First-principles data

[r²SCAN+U] hexagonal delafossite silver iron oxide: crystal density = 6.51 g/cc, energy above the convex hull of competing phases = -30 meV per atom; vs expt.: AgFeO2 (delafossite, R-3m): density = 6.39 g/cm³ (single crystal, Berman balance in toluene)